First-principles data

- freestanding HfO2 membrane with (110) faces and 8 cation layers, derived from the polar oIII polymorph (Pca2_1), polar axis c, in-plane lattice relaxed, with areas as cut, bare: r2SCAN+rVV10 (remark: not checked against measurements) lower principal in-plane strain from the bulk's lattice (positive if tensile) -0.62 %, higher principal in-plane strain from the bulk's lattice (positive if tensile) 1.20 %, energy gained by relaxing the in-plane lattice 5.3 meV per cation
- otherwise hydrogen-covered (0001) face of 4H-SiC with bilayer steps, reaction C2H4(g) → C2H4* (addition to dangling bonds; one C atom bonds to each site) at two neighbouring atoms of a step's edge (bare C and bare C), 2.62 nm² cell: r2SCAN+rVV10 product C-C bond distance (shorter of the two bonds formed) 1.58 Å, final-state C–C bond length for the longer of the two newly formed bonds 1.58 Å
- (2×1)-reconstructed Si(100) surface with each dimer atom capped by one H, Sn atom (in C6H18N3Sn; bonded to 3 N, and to Si of the surface) of the adsorbed product of the step Si-H* + Sn(NMe2)4 → Si-Sn(NMe2)3* + HNMe2, coverage 0.85 per nm²: PBEsol ΔSCF on r2SCAN+rVV10 geometries (remark: not checked against measurements; the product may have lower forms) core-level Sn 3d5/2 binding-energy shift (relative to Sn bonded to 4 N in gaseous Sn(NMe2)4) -1.30 eV
- α-quartz SiO2, complex of a substitutional P impurity at the Si site and an interstitial H atom (P_Si–H_i), charge -1, spin 1/2, about C1 symmetry, nucleus: H with 1 P at 1.44 Å, part of the defect, 1.44 Å from the atom with the most spin: PBEsol on HSE06 geometries (remark: this charge is never the stable one) isotropic ¹H HFCC a_iso 168 MHz, T(¹H) (A∥ = A_iso + 2T) 5.19 MHz, Voronoi atomic spin population ρ 0.134 electrons
- hydroxylated α-Al2O3(0001) slab with 15.3 bridging OH per nm² of surface, ordered monolayer of the aminosilane C12H29NSi (O-H* + R-SiMe2(NMe2) → O-SiMe2R* + HNMe2, R = octyl), 3.41 molecules per nm², 2 per cell: rev-vdW-DF2 (remark: this kind of calculation missed its lab check; such changes were mostly too negative) coating-induced work function change Δφ from the vacuum level shift under flat-band conditions 0.49 eV
- Cu [#225], Al randomly substituted for Cu, 5.8 per 100 lattice sites: PBEsol mass density 8.90 g/cm^3, volume change relative to the perfect crystal with the same number of lattice sites (uncertainty at least 0.5 percentage points) 1.7 %
- non-crystalline TiO2 with 4.1 surface OH groups per square nanometer, tricarbonyl(trimethylenemethane)ruthenium adsorbed on a full inhibitor layer of acetylacetone (enol) (bound by Hacac + OH* → C5H7O2* + H2O; 2.0 per nm²), less one molecule per cell,, 1.46 nm² cell: ωB97M-V//r2SCAN+rVV10 (remark: not checked against measurements; one patch of a glass that a learned potential made) adsorption energy for molecular (undissociated) adsorption, negative if favourable -0.85 eV
- interfacial Fe in the Cu(111)/Si3N4(0001) coincidence interface (beta polymorph of Si3N4), one solute atom per 0.50 nm², matched at 9:1 surface cells, rotated by 0°, Si3N4 strained by -0.3% and -0.3%: r²SCAN (remark: this method missed its lab check; an idealized interface, with no sites tried inside the Si3N4; the conductor would break within itself first; the fracture surfaces are metastable) Rice-Wang change in work of separation per solute atom, solute on the Cu fracture surface (negative if embrittling) 0.52 eV, change in work of separation per unit area (solute on the Cu fracture surface) 0.17 J m⁻²
- non-resonant production of the Zr⁺/H⁻ ion pair by electron impact on gaseous ZrH: r2SCAN-D4//ωB97X-D3(BJ) (remark: not checked against measurements; a ground state's spin is unsure; an atom's spin-orbit lowering may be too small) 0 K thermochemical threshold energy 8.57 eV
- clean Mo(110) surface, inhibitor layer of pinacolborane (bound by HBpin → BC6H12O2* + ½ H2), 1.54 nm² cell, 0.7 molecules per nm²: r2SCAN+rVV10 (remark: this form may be reached only by further steps) average boron–molybdenum distance for the bonds that attach the adsorbate to the surface 2.36 Å, average oxygen–molybdenum distance for the bonds that attach the adsorbate to the surface 2.21 Å, average carbon–molybdenum distance for the bonds that attach the adsorbate to the surface 2.38 Å, mean fragment charge (Bader) for the largest adsorbed piece of a molecule -1.16 e, inhibitor-induced change in the dipole moment of the cell, relative to the uninhibited surface, positive if its positive end points away from the surface 0.76 e Å
- amorphous phase of InGaZnO4 (270 K/ps quench), O atom (bonded to 3 Ga at 1.86 to 1.93 Å), defect-free, quenched sample 5: HSE06 on r2SCAN geometries (remark: such values missed their lab check; a learned potential made the glass) electric quadrupole coupling constant C_Q of the O-17 nucleus 6.53 MHz
- H-loss channel forming GeH2(SH)⁻ in DEA to gaseous GeH3(SH): B2GP-PLYP-D3(BJ)//ωB97X-D3(BJ) (remark: not checked against measurements) 0 K thermochemical threshold energy 1.39 eV
- single Ta-for-Ni substitution 0.2 Å under the mixed Al–Ni termination of NiAl(110): r2SCAN+rVV10 on rescaled rev-vdW-DF2 geometries (remark: the same calculation in rev-vdW-DF2 missed its lab check on pure metals) ΔE for host + Ta(s) → host with Ta replacing one Ni + Ni(s, ferromagnetic) 2.12 eV, impurity segregation energy, E(this site) − E(same site type 4.2 Å deep) -0.69 eV
- amorphous In-Ga-Zn oxide (In:Ga:Zn = 1:2:1), Ga atom (bonded to 5 O; to 4 O without the defect; 3.77 Å from the defect) at interstitial H (charge -1; as H on metal; nearest metals Ga at 1.6 Å, Zn at 2.1 Å, Ga at 2.7 Å, Ga at 3.1 Å and Ga at 3.2 Å): r²SCAN (remark: not checked against measurements; a learned potential made the glass; usually not the lowest form at this charge; includes a lasting rearrangement of the glass; without the cell's charged background, about 0.2 eV higher per unit of positive charge; with the core hole its sign may differ) Ga 1s BE shift (initial state only) vs. mean Ga BE of the defect-free film -0.10 eV, initial-state chemical shift of the Ga 1s XPS binding energy from the same atom's defect-free value -0.19 eV
- reaction cyclo[C(CH2CH3)CH2CHCHCHCH]* → PhEt* + H* on Ru(10-11), PhEt: ethylbenzene: r2SCAN+rVV10//rev-vdW-DF2 (remark: the same calculation in rev-vdW-DF2 missed its lab check) transition-state energy relative to the adsorbed reactant 0.29 eV
- amorphous Si3N4 with surface densities of 4.3 NH2 and 4.3 NH per nm², reaction [C5H7O2]* + MoCl5 → Cl* + [C5H7O2]MoCl4 at a full inhibitor layer of acetylacetone (enol) (bound by Hacac + NH2* → C5H7O2* + NH3; 3.4 per nm²), less one molecule per cell,, 1.16 nm² cell, gas at 10 Pa: transition-state theory on r2SCAN+rVV10 (remark: not checked against measurements; its edge-sharing tetrahedra may be unusually reactive; one patch of a glass that a learned potential made; the slab has a lower form; with estimated vibrations) log10(ν / s⁻¹) of the reaction out of the adsorbed state at 400 °C 13.2, log10(k/s⁻¹) from the adsorbed state at 400 °C -11.9
- bare TiN(100), H2 adsorbed, 1.16 nm² cell: RPBE//r2SCAN+rVV10 (remark: not checked against measurements; its electronic state is in doubt) adsorption energy for molecular (undissociated) adsorption, negative if favourable 0.08 eV
- H2 adsorbed on bare AlN(10-10), coverage 1.08 per nm², reacted: split into H (on N) and H (on Al), 1 H-H bond opened: rev-vdW-DF2//r2SCAN+rVV10 (remark: not checked against measurements; other products may be lower) E_ads for reactive adsorption from the gas phase (negative if exothermic) -1.25 eV
- the reaction cyclo[CH2CH2CH2CHCH]* → cyclo[CH2CH2CHCHCH]* + H* on Al-terminated RuAl(100): harmonic transition-state theory on rev-vdW-DF2 (remark: this method missed its lab check on barriers) log10 k_fwd (s⁻¹) at 200 °C 4.8, log10 k_fwd (s⁻¹) at 300 °C 6.2, log10 k_fwd (s⁻¹) at 400 °C 7.3, log10 of the backward rate constant in site⁻¹ s⁻¹ at 300 °C and unit coverages 6.8, common logarithm of the reaction probability per molecule striking the surface from the gas at 300 °C -2.6
- gas-phase reaction RuH2(PF3)4 → Ru(PF3)4 + H2: r2SCAN+rVV10//PBE0-D3(BJ) (remark: not checked against measurements) reaction enthalpy ΔrH at T = 298 K 154.0 kJ mol⁻¹
- the reaction Ta(NH3)Cl* → TaCl* + NH3* on N-terminated ε-TaN(10-11): r2SCAN+rVV10//rev-vdW-DF2 (remark: the same calculation in rev-vdW-DF2 missed its lab check) transition-state energy relative to the adsorbed reactant 0.55 eV
- amorphous InGaZnO_x (In/Ga/Zn molar ratio 3/1/1), O atom (bonded to 3 In and 1 Zn; 3.09 Å from the defect) at an O vacancy holding two H (charge 0; as two H on metals; the missing O was bonded to 3 In; nearest metals In at 2.0 Å, In at 2.2 Å, In at 2.5 Å, Zn at 2.6 Å and In at 3.6 Å): LAK on r2SCAN geometries (remark: such values missed their lab check; a learned potential made the glass; the sign means little, as η is near 1) electric quadrupole coupling constant C_Q of the O-17 nucleus 1.82 MHz
- gaseous MoO2Cl(NMe2), name: chloro(dimethylamido)dioxomolybdenum: binary-encounter-Bethe (BEB) theory on Hartree-Fock orbitals with an ωB97M-V threshold (remark: not checked against measurements; Hartree-Fock's electronic state may differ from DFT's) total electron-impact ionization cross section Q_ion(70 eV) 15.7 Å², total electron-impact ionization cross section Q_ion(100 eV) 15.8 Å², total electron-impact ionization cross section Q_ion(200 eV) 13.1 Å², total electron-impact ionization cross section Q_ion(500 eV) 7.98 Å², total electron-impact ionization cross section Q_ion(1000 eV) 4.91 Å²
- wurtzite AlN with Ca on 8.33% of the cation sites and Sn on 8.33% of the cation sites, stress-free, one quasi-random Al40Ca4Sn4N48 cell: r2SCAN+rVV10 (remark: this method missed its lab check) kt2 (electromechanical coupling) 7.3 %
- the reaction Al(CH3)Cl2* → AlCl2* + CH3* on Al-terminated Al3Ta(110): rev-vdW-DF2 (remark: the saddle has no imaginary mode on a rigid slab) stretched Al-C bond length in the TS geometry (bond breaking) 3.55 Å, net Bader charge of the adsorbate at the transition state -1.26 e, ZPVE correction to the forward barrier height -0.03 eV
- Co [#194], substrate-free layer, 0.79 nm thick, parallel to the (0001) plane, 4 atomic layers: RPBE on rescaled PBEsol geometries (remark: not checked against measurements) E − E_bulk per atom at 0 K 0.315 eV per atom, surface excess energy based on nominal area at 0 K 1.84 J m⁻²
- F occupying the oxygen site in amorphous 1:1:2 In-Ga-Zn oxide, charge -1, as a fluoride ion, with two electrons trapped near it, with F bonded to Ga at 2.00 Å, Zn at 2.07 Å, Zn at 2.16 Å: r²SCAN (remark: a learned potential made the glass; in a larger cell the conduction band may take its electrons; the ion has left its site, so it's more like an interstitial near a neutral vacancy) highest harmonic frequency from a partial Hessian of the defect atoms only 354 cm^-1, net atomic charge of that F from Bader analysis -0.80 e
- bixbyite In2O3, complex of an O vacancy and an interstitial H atom (V_O–H_i), net spin 0 μB at charge +3 and 1 μB at charge +2: r²SCAN (remark: one charge is never the lowest (negative U); the pair isn't bound at some charges; from an extrapolated curve; such values missed their lab check) lattice relaxation energy in charge state +2, starting from the relaxed structure of charge state +3 0.31 eV, Huang–Rhys factor S for relaxation in charge state +2 from the geometry of charge state +3 9.6
- zero-bias MIM junction of FE HfO2(001) (Pca2_1) with Au(111) on both sides, 8 cation planes thick, fcc Au strained to fit the film, abrupt single-domain model, polarization counted from cubic fluorite: RPBE on r2SCAN+rVV10 geometries (remark: the same calculation in HSE06 missed its lab check; an electrode reconstructed) n-type Schottky barrier with polarisation pointing away from the interface 2.94 eV, electron barrier Φe at the interface with positive bound polarization charge 2.95 eV, depth of the valence-band maximum below the electrode Fermi level (P away from the interface) 1.67 eV, depth of the valence-band maximum below the electrode Fermi level (P toward the interface) 1.67 eV
- the aqueous cleavage of the Si-O bond of Si(OH)2F-OH by HF, 3 further explicit waters, etchant at 1 mol/L, associative path: LC-ωPBE-D3(BJ)/SMD//B3LYP-D4 (remark: this method missed its lab check; the change with temperature is unreliable) decadic logarithm of the Eyring–Polanyi rate per bond in s⁻¹ at 80 °C with etchant at 1 mol dm⁻³ 5.3
- dangling bond on a Si atom with two Si-Ge bonds and one Si-Si bond near the interface of a HfO2/SiO2 gate stack on Si0.75Ge0.25(001) pseudomorphically strained to Si, 0.6 Å into the Si0.75Ge0.25 from interface 4, the lower (001) face of Si0.75Ge0.25 against SiO2, total charge 0, reaction: Si-H + NH3 → Si-NH2 + H2: r²SCAN (remark: one path at one site in one model; the bonds that change differ from those named; an end point may not be fully relaxed; more than one step, with one saddle converged; not checked against measurements) TS energy vs. isolated neutral passivated site + NH3(g) 1.63 eV
- Zr2Sb [#139], r2SCAN structure: PBEsol ρλ along the a axis at constant λ 13.1 ×10⁻¹⁶ Ω m², ρ₀λ product along c (constant mean free path approximation) 24.7 ×10⁻¹⁶ Ω m², resistivity scaling figure of merit ρλ (constant-λ approximation, from orientation-averaged σ) 15.5 ×10⁻¹⁶ Ω m²